## post-reaction complex of the silylation TiF4 + SiHCl3 → Ti(SiCl3)F3 + HF in the gas phase, singlet spin state
ωB97X-D3(BJ) results
H-F distance (bond that the reaction forms): 0.96 Å
H-F Mayer bond order (bond that the reaction forms): 0.84

## gas-phase reaction HF + Si(OSiH3)3 → H + SiF(OSiH3)3, second reactant: a molecular model of an E′ centre, which is a threefold Si with an unpaired electron; surface modeled: silica
ωB97X-D3(BJ) results
H-F distance (reacting bond in the first reactant): 0.93 Å
H-F Mayer bond order (reacting bond in the first reactant): 0.97

## the transition state of the gas-phase protolysis MoF5 + HI → MoF4I + HF, doublet path
ωB97X-D3(BJ) results
H-F distance (forming bond): 1.34 Å
H-F Mayer bond order (forming bond): 0.26

## the gas-phase protolysis IrF6 + (CH3)3CNH2 → Ir((CH3)3CNH)F5 + HF
ωB97X-D3(BJ) results
H-F distance (new bond in the second product): 0.93 Å
H-F Mayer bond order (new bond in the second product): 0.97